Calculated properties

r2SCAN run on BaAg2InSn (I-4m2) finished: crystal density = 7.225 g/cc, mean nearest-neighbour distance = 2.993 Å, mean Ag-site bond distance (CN = 5) = 2.853 Å
SevenNet-l3i5 (machine-learned potential) run on NbRu3Si4 (R3) finished: G_H = 59.01 GPa, aggregate Young's modulus Y (VRH) = 157.1 GPa, C11 = 231.9 GPa, C12 = 114.4 GPa, C13 = 105.6 GPa, C33 = 283.1 GPa
RPA@r2SCAN run on intermetallic NbRuCu4 (F-43m) finished: enthalpy of formation = 0.0 eV per atom
LDA run on intermetallic Hf6CuAg5 (Cmm2) (remark: doubtful: it includes the strain energy of another functional's geometry) finished: enthalpy of formation = -0.1 eV per atom
HSE06 run on HgMg4S2Se3 (R3m), strained +2.4% in shear between [11-20] and [0001] finished: calculated lowest direct band-gap energy E_dir = 1.689 eV, strain energy = 0.732 meV/atom, tangential stress = 0.384 GPa
HLE16 run on CsC2O2 (C2/m) finished: mean high-frequency relative permittivity = 2.331, directionally averaged long-wavelength refractive index = 1.527
HSE06+BSE run on LaYCN2O2 (P3m1) (remark: doubtful) finished: binding energy of the first direct exciton = 0.794 eV, RI at 589 nm (incl. excitons) = 2.084
MS2 run on intermetallic BaSr2CaPt (P4/mmm) finished: mean density of states in a window of roughly ±0.2 eV centred on E_F = 0.712 states/eV per atom
PBEsol+SOC run on KIrS2 (potassium iridium sulfide) (R3m), [0001] axis strained by +3%, remaining dimensions unchanged finished: calculated energy gap = 1.1 eV
HSE06 run on Ga5As4Sb (R3m) finished: calculated energy gap = 0.4 eV
PBEsol run on PdRb2F3Cl (Amm2) (remark: doubtful) finished: electron effective mass m* = 2.03 m0
PBEsol run on Ti3NbC2N2 (I4/mmm) finished: mean density of states in a window of roughly ±0.2 eV centred on E_F = 0.346 states/eV per atom, G_H = 212.0 GPa, aggregate Young's modulus Y (VRH) = 513.9 GPa, C11 = 645.1 GPa, C12 = 121.5 GPa, C13 = 123.6 GPa